We ran DFT-r2SCAN on an O atom (bonded to 2 Ga and 1 Zn; 2.56 Å from the defect) at an O vacancy holding one H (charge -1; as H on metal; the missing O was bonded to 1 Ga and 2 Zn; nearest metals Zn at 1.3 Å, Zn at 1.6 Å, Ga at 1.7 Å, In at 3.1 Å and Zn at 3.5 Å) in amorphous InGaZnO4 with a low mass density of 5.24 g cm⁻³ (remark: not checked against measurements; a learned potential made the glass; metals trap two of the electrons, and in HSE06 such forms are almost never as stable as charge +1; without the cell's charged background, about 0.2 eV higher per unit of positive charge; with the core hole its sign may differ) and found that its initial-state oxygen 1s core-electron binding energy minus its mean value in the film without defects is -0.58 eV and its initial-state ΔBE(O 1s) vs. the same atom without the defect is -0.03 eV.